compound & space group & case & functional & remark & result \\
\hline
TiF$_{4}$ on clean NiSi(010) (Pnma setting, b the shortest axis) & - & coverage 0.89 per nm², intact & rev-vdW-DF2 & not checked against measurements; may include a relaxation of the slab itself; partly dissociated, with a bond stretched by over 18%; the thin slab distorts; the surface is metastable, as it has a lower form & E$_{ad}$ (negative values indicate attraction to the surface) -1.15 eV \\
the reaction CHCHCHCHCH* → CHCHCHCH* + CH* on N/Ti-terminated TiN(100) & - & - & RPBE//rev-vdW-DF2 & - & forward barrier E$_{a}$,fwd, referenced to the adsorbed reactant 1.62 eV \\
NH$_{2}$/NH-terminated β-Si$_{3}$N$_{4}$(0001) (6.0 NH$_{2}$/nm², 6.0 NH/nm²) & - & etch step (*N)2(*NH)Si(SH) + HF(g) → (*N)2SiF(SH) + *NH2 (HF breaking the Si-N back bond (to *NH)), 1.50 nm² cell & RPBE//r²SCAN+rVV10 & not checked against measurements; other bonds change too & relative energy of the product at the best site found (separated reactants as zero) 1.69 eV \\
clean C54-TiSi$_{2}$(001) slab & - & surface Ti atom (bonded to 8 Si, and to N of the adsorbate; level with the adsorbate-free surface's top heavy atom) beside intact adsorbed pyrrole, coverage 0.64 per nm² & r²SCAN ΔSCF on r²SCAN+rVV10 geometries & its lab check passed, but had no case like this; the thin slab distorts; the surface is metastable, as it has a lower form & XPS chemical shift of Ti 2p3/2 from the substrate component 0.56 eV; Ti 2p3/2 CLS in the initial-state approximation, relative to the substrate peak 0.86 eV; final-state contribution to the Ti 2p3/2 core-level shift relative to the substrate peak -0.30 eV \\
amorphous InGaZnO4 & - & In atom (neighbours O at 2.12, 2.17, 2.19, 2.31 and 2.63 Å; H at 1.78 Å; nearest metal Zn at 3.08 Å; 1.78 Å from the defect) at an O vacancy holding one H (charge +1; as H on metal; the missing O was bonded to 1 In, 1 Ga and 1 Zn; nearest metals In at 1.9 Å, Ga at 2.3 Å, Zn at 2.4 Å, In at 2.8 Å and In at 3.4 Å) & LAK on r²SCAN geometries & such values missed their lab check, which had only other elements; a learned potential made the glass & C_Q(¹¹⁵In) -296 MHz; asymmetry η$_{Q}$ of the quadrupole coupling tensor 0.78 \\
otherwise clean Si(001)-(2×1) surface & - & reaction Ga(C2H5)2* → GaC2H5* + H* + C2H4(g) (β-hydride elimination; the group's β H atom goes to a surface Si atom that is three or more bonds from its site) at the two atoms of one dimer (Si-Ga(C2H5)2 and Si-H), 2.36 nm² cell & transition-state theory on RPBE//r²SCAN+rVV10 & not checked against measurements; the surface rearranged as it relaxed & base-10 logarithm of the rate constant (s⁻¹) at 400 °C, with the start of the path as the reference state 10.2; base-10 logarithm of the rate constant (s⁻¹) at 600 °C, with the start of the path as the reference state 10.7; base-10 logarithm of the rate constant (s⁻¹) at 800 °C, with the start of the path as the reference state 11.0; base-10 logarithm of the rate constant (s⁻¹) at 1000 °C, with the start of the path as the reference state 11.3 \\
CH$_{2}$CHCHNC on Ni-terminated δ-Ni$_{2}$Si(100), axes b < a < c & - & - & rev-vdW-DF2 & this method missed its lab check & formation energy w.r.t. CH$_{4}$(g) + NH$_{3}$(g) + H$_{2}$(g) 4.82 eV \\
Al$_{2}$O$_{3}$ (amorphous, 7.2 surface OH per nm²) & - & C atom (in a molecule with no bond to the surface; bonded to H, C and S; one of 2 alike) of intact adsorbed thiophene, coverage 0.90 per nm² & HSE06 ΔSCF on r²SCAN+rVV10 geometries & its lab check passed, but had no case like this; one small patch, and a learned potential made the glass; the surface is metastable, as it has a lower form; a bond of the surface opens & C 1s XPS peak position on a binding-energy scale zeroed at the adsorbate-free surface's vacuum level and calibrated with one measured line 289.95 eV \\
bare (10$\bar{1}$0) surface of AlN & - & etch step *AlCl + HCl(g) → *AlCl-Cl + H (on 1 N) (HCl splitting its H-Cl bond; once the site has reacted with 1 HCl), 0.93 nm² cell & r²SCAN+rVV10 & - & highest occupied level of the slab relative to the vacuum level before reaction -6.24 eV; LUMO level of the slab before the etch step (E$_{vac}$ = 0) -3.24 eV \\
alpha-quartz SiO$_{2}$ & P3$_{2}$21, trigonal & hydrogen–carbon defect pair (H$_\text{i}$–C$_\text{Si}$), charge +1, C1 symmetry, local vibrational mode: the 2nd highest of 6 & r2SCAN & its lab check passed, but had no case like this & mode frequency (harmonic) 1536 cm^-1; ω$_{harm}$ (¹²C → ¹³C at the defect's C) 1496 cm^-1; harmonic LVM frequency with one ¹⁶O located 1.27 Å from the defect C replaced by ¹⁸O 1521 cm^-1 \\
bare Ru(0001) & - & MoO2Cl2 adsorbed on a full inhibitor layer of (dimethylamino)trimethylsilane (bound by SiMe3(NMe2) → SiC5H14N* + ½ H2; 1.9 per nm²), 1.57 nm² cell & rev-vdW-DF2//r²SCAN+rVV10 & not checked against measurements; it binds more strongly between the inhibitors & energy change on adsorption of the intact molecule (negative if bound) -0.74 eV \\
Zn(C$_{2}$H$_{5}$)* + MoO$_{2}$Br$_{2}$* → Zn(C$_{2}$H$_{5}$)Br* + MoO$_{2}$Br* on Mo(110) & - & - & r²SCAN+rVV10//rev-vdW-DF2 & the same calculation in rev-vdW-DF2 missed its lab check; only an estimate, as no saddle converged; a reactant or product has no intact minimum & activation energy E$_{a}$ (reference: reactants adsorbed separately) 1.30 eV \\
bismuth-doped Hf$_{0.5}$Zr$_{0.5}$O$_{2}$, monoclinic P21/c polymorph, 18.8% cation-site substitution, 4.69% of O sites vacant as compensation & - & stress-free, one quasi-random Hf13Zr13Bi6O61 cell & LDA & not checked against measurements & minimum pseudocubic lattice parameter 5.168 Å; b$_{pc}$ (a$_{pc}$ ≤ b$_{pc}$ ≤ c$_{pc}$) 5.187 Å; longest edge of the pseudocubic cell 5.350 Å \\
3C-SiC (F-43m) containing 1.5×10²¹ cm⁻³ of substitutional Al_Si (3.12% of the Si sublattice) & - & periodic array of neutral dopants, at the undoped r2SCAN lattice, no spin-orbit coupling & HSE06 on r²SCAN geometries & not checked against measurements & Fermi level position below the valence band maximum of the undoped host at the same hole concentration with a jellium background 0.173 eV \\
O vacancy near the SiO$_{2}$/4H-SiC(11$\bar{2}$0) interface & - & 4.9 Å into the amorphous SiO2 from interface 1, at a site bonded to 2 Si & HISS & one site in one model; not converged with the cell's size; the same calculation in HSE06 missed its lab check & defect effective U parameter centered on charge state +1 -1.32 eV \\
bare W(110) surface & - & tetrakis(dimethylamido)hafnium adsorbed on a full inhibitor layer of iodoethane (bound by EtI → C2H4* + I* + ½ H2; 2.7 per nm²), less one molecule per cell,, 1.48 nm² cell, gas at 10 Pa & transition-state theory on optB88-vdW//r²SCAN+rVV10 & not checked against measurements; the reference layer relaxed to a lower form; with estimated vibrations & log10 of the fractional coverage of physisorbed or chemisorbed intact molecules in equilibrium with the gas at 250 °C, not counting reactions -5.4 \\
gas-phase reaction MoO2Br2 + Si(NH2)(OSiH3)3 → MoO2(NH2)Br + SiBr(OSiH3)3 & - & second reactant: a molecular model of an amino group on oxide; surface modeled: silicon oxynitride & ωB97M-V//ωB97X-D3(BJ) & another of the model's groups binds in the highest saddle, which may lie too low & transmission coefficient κ (Eckart tunneling, highest TS, 100 °C) 1; transmission coefficient κ (Eckart tunneling, highest TS, 200 °C) 1; transmission coefficient κ (Eckart tunneling, highest TS, 300 °C) 1; transmission coefficient κ (Eckart tunneling, highest TS, 400 °C) 1 \\
a-HfO$_{2}$ with an OH site density of 6.7 sites/nm² & - & MoCl5 adsorbed on a full inhibitor layer of butylphosphonic acid (bound by BuPO3H2 + OH* → PC4H10O3* + H2O; 3.3 per nm²), 1.19 nm² cell & rev-vdW-DF2//r²SCAN+rVV10 & not checked against measurements; one patch of a glass that a learned potential made; the adsorbed precursor has a lower state, perhaps behind a barrier & energy change on adsorption of the intact molecule (negative if bound) -0.52 eV \\
amorphous In-Ga-Zn oxide (In:Ga:Zn = 1:1:2) & - & Ga atom (bonded to 4 O at 1.82 to 1.86 Å), defect-free, quenched sample 2 & HSE06 on r²SCAN geometries & such values missed their lab check; a learned potential made the glass & quadrupole interaction constant C_Q of the ⁷¹Ga nucleus 18.3 MHz \\
Co(0001) with an adsorbed Me-amd layer & - & 0.85 nm² cell, Me-amd: N,N'-dimethylacetamidinate & rev-vdW-DF2 & not checked against measurements & adlayer formation energy per adsorbate at 1.2 nm⁻², from CH$_{4}$(g), NH$_{3}$(g) and H$_{2}$(g) 3.15 eV; adlayer formation energy per adsorbate at 2.4 nm⁻², from CH$_{4}$(g), NH$_{3}$(g) and H$_{2}$(g) 3.23 eV; adlayer formation energy per adsorbate at 3.5 nm⁻², from CH$_{4}$(g), NH$_{3}$(g) and H$_{2}$(g) 3.50 eV \\
cubic Ir & Fm$\bar{3}$m, cubic & vacancy-mediated migration of ruthenium, on Ir's site, paired with a vacancy of Ir & r2SCAN & not checked against measurements & activation energy for migration in three dimensions 2.69 eV; highest transition-state energy among the impurity hops, referenced to the ground-state impurity–vacancy complex 2.69 eV; binding energy of the solute–vacancy pair (positive values mean binding) -0.04 eV \\
non-crystalline In–Ga–Zn oxide with [In]:[Ga]:[Zn] = 5:1:3 & - & O atom (bonded to 2 In, 1 Ga and 1 Zn; 3.39 Å from the defect) at interstitial H (charge -1; as a hydroxyl; nearest metals Zn at 2.4 Å, In at 2.6 Å, In at 2.7 Å, In at 2.7 Å and In at 2.8 Å) & r2SCAN & such values missed their lab check; a learned potential made the glass; it may ionize in a larger cell; metals trap two of the electrons, and in HSE06 such forms are almost never as stable as charge +1 & ¹⁷O quadrupolar coupling constant C_Q 0.63 MHz; asymmetry η$_{Q}$ of the quadrupole coupling tensor 0.27 \\
silicon vacancy on the silicon-terminated (112) face of LaSi$_{2}$ in the ThSi$_{2}$ structure & - & ideal cut, lowest-energy termination & RPBE & not checked against measurements; this ideal face wouldn't be stable in equilibrium & E$_{form}$^eff (T = 300 °C, vs. bulk crystal at exact stoichiometry) 0.86 eV \\
electron-impact fragmentation of SiHF$_{3}$ gas into the cation SiF$_{3}$⁺ and the atomic anion H⁻ & - & - & ωB97M-V//ωB97X-D3(BJ) & not checked against measurements & thermodynamic threshold energy at 0 K 12.52 eV \\
bare Cu(111) surface & - & trimethylaluminium adsorbed on a full inhibitor layer of acetic acid (bound by AcOH → C2H3O2* + ½ H2; 6.7 per nm²), less one molecule per cell,, 1.48 nm² cell & transition-state theory on optB88-vdW//r²SCAN+rVV10 & not checked against measurements; the inhibitors move aside, over an unknown barrier; with estimated vibrations & E$_{a}$(molecular desorption, 250 °C) in the Arrhenius rate law 1.00 eV; log10 of the molecular desorption rate constant in s⁻¹ at 150 °C 5.5; log10 of the molecular desorption rate constant in s⁻¹ at 250 °C 7.8; log10 of the molecular desorption rate constant in s⁻¹ at 350 °C 9.3 \\
W at the Σ11 (113)[1$\bar{1}$0] symmetric tilt grain boundary of fcc Rh & - & substituting for Rh 2.3 Å from the boundary plane, one solute atom per 0.84 nm² & r2SCAN & this method missed its lab check & energy of the segregated solute minus that of the solute on a substitutional site in bulk Rh -0.01 eV \\
a Si dangling bond (backed by two N and one O) near the interface of Si2N2O on Si(001) & - & 3.4 Å into the amorphous Si2N2O from interface 2, total charge 0, reaction: Si• + H2 → Si-H + H & HSE06 & one path at one site in one model; the released atom ends up bonded, not free; an end point may not be fully relaxed; not checked against measurements & formation energy of the initial state from the neutral dangling bond and gas-phase H$_{2}$ 0.40 eV; energy at the top of the minimum-energy path relative to the unreacted neutral dangling bond and isolated H$_{2}$ 1.18 eV; reaction energy referenced to isolated reactants, with the products fully separated 0.84 eV \\
t-phase HfO$_{2}$ (P42/nmc) with 6.25% Al (cation-site basis) and 1.56% compensating O vacancies (O-site basis) & - & clamped to the polar phase's (001) plane at 0% biaxial strain, in its own lowest orientation, one quasi-random Hf30Al2O63 cell & HSE06 on r²SCAN+rVV10 geometries & the same calculation in r2SCAN+rVV10 missed its lab check; the tetragonal cell is distorted, and is tetragonal only on average & total energy relative to the ferroelectric orthorhombic (Pca2_1) film 21.0 meV per formula unit \\
Ca-Zr co-doped wurtzite GaN with 4.17% Ca and 4.17% Zr on the cation sites & - & stress-free, one quasi-random Ga44Ca2Zr2N48 cell & r2SCAN & not checked against measurements & low-frequency dielectric constant for E ⊥ c, clamped cell 10.07; static dielectric constant parallel to c at constant strain, ε$_{∥}$^S 11.53 \\
a-In-Zn-O (cation ratio In:Zn = 1:1) & - & In atom (bonded to 6 O; 2.60 Å from the defect) at interstitial H (charge +1; as a hydroxyl; nearest metals Zn at 2.4 Å, Zn at 2.6 Å, In at 2.6 Å, In at 2.8 Å and In at 3.0 Å) & r2SCAN & such values missed their lab check, which had only other elements; a learned potential made the glass & C_Q(¹¹⁵In) -139 MHz; asymmetry η$_{Q}$ of the quadrupole coupling tensor 0.51 \\
exchange reaction SiH$_{2}$Cl$_{2}$(g) + SiH$_{2}$I$_{2}$(g) → SiHCl$_{2}$I(g) + SiH$_{3}$I(g) & - & - & r²SCAN-D4//ωB97X-D3(BJ) & not checked against measurements & enthalpy barrier at 298 K with respect to the free reactants on the singlet potential energy surface 158.2 kJ mol⁻¹ \\
GaAs:Si (F-43m, [Si] = 1.4×10²¹ cm⁻³, 6.25% of the Ga sublattice) & - & periodic array of neutral dopants, at the undoped r2SCAN lattice, no spin-orbit coupling & HSE06 on r²SCAN geometries & this method missed its lab check & computed host band gap change from the same number of free electrons alone (jellium countercharge, no dopant atoms) -0.014 eV \\